formula	symmetry	theory	result
CoIr	#59	DFT (r2SCAN)	avg. Bader vol. (Co) 10.3 Å^3; avg. Bader vol. (Ir) 15.3 Å^3
Sr2RhSbO6	#14	DFT (r2SCAN)	electron m* (∥ b) 1.3 m_0; electron effective mass at 22° from the normal to the bc plane 1.4 m_0; conduction-band effective mass at 2° from [10−1] 1.4 m_0
Sc2ZrZn6	#191	DFT (r2SCAN)	magnetic moment on the scandium atom 0.09 μB; magnetic moment on the zirconium atom 0.34 μB
Cs2SrGeBr6	#225	r2SCAN+rVV10	m*_DOS (electrons) 1.2 m_0; effective density of states at the conduction band edge at room temperature 3.2e+19 cm⁻³; energy separation between the two lowest conduction bands 0.45 eV; hole eff. mass 0.96 m_0; hole DOS effective mass 2.3 m_0; effective density of states for holes at room temperature 8.7e+19 cm⁻³
TiTaPt2	#123	DFT (r2SCAN)	Ti 3d projected DOS at the Fermi level (states/eV per Ti atom) 0.76; Ta 5d projected DOS at the Fermi level (states/eV per Ta atom) 0.74; Pt 5d projected DOS at the Fermi level (states/eV per Pt atom) 0.25
ScMg4Zn5	#123	DFT (r2SCAN)	C_abs/V of a small sphere in water (400–700 nm) 12 μm²/μm³; C_abs/V of a small sphere in water (700–1350 nm) 2.1 μm²/μm³
Sc3ZrSn2	#65	DFT (r2SCAN)	absorptive part ε_2 of the interband dielectric function averaged from 800 to 2500 nm 30
Ag6HgF8	#148	DFT (r2SCAN)	energy separation ΔE to the next valence band 0.00 eV
BaMg2Pt2	#139	DFT (r2SCAN)	compression modulus 70 GPa
Sc4In5Al2	#10	DFT (r2SCAN)	ρλ product along the least favorable axis 39.4 ×10⁻¹⁶ Ω m²
C16H16N2O	P-1	r2SCAN+rVV10 shifted to the HSE06 gap	long-wavelength refractive index 1.88; high-frequency dielectric constant ε_∞ 3.52; real part of the complex refractive index at 589 nm 1.98; static electronic birefringence 0.405; optical birefringence at 589 nm 0.551; reciprocal dispersive power 8.8
FeIr5	#189	DFT (r2SCAN)	ΔH_f 0.0 eV per atom
B20 PtGa	-	DFT (r2SCAN)	unscreened free-carrier plasma energy ħω_p 3.31 eV; lowest plasmon frequency 18.17 eV; absorptance averaged over the solar spectrum in the opaque limit 46 %; visible light transmittance of a 10 nm film 19 %; absorptive part ε_2 of the interband dielectric function averaged from 800 to 2500 nm 26
Cs2YbFe(CN)6	#225	DFT (r2SCAN)	dE_g/dP -20.1 meV/GPa; calculated band-gap deformation potential dE_g/d ln V 0.97 eV; calculated derivative of the smallest direct gap with respect to ln V 0.94 eV; bulk modulus 48.4 GPa
Li2Mg3Si2	#160	DFT (r2SCAN)	hole effective mass in the ab plane 0.27 m_0; m_h* along c 1.1 m_0
Ta2O5	Cmcm	r2SCAN + spin-orbit coupling	magnitude of the valence-band spin splitting 0.00 meV; α (VB spin splitting) 0.00 eV Å; spin splitting Δ_CB 0.00 meV; coefficient α of the linear-in-k spin splitting in the conduction band 0.00 eV Å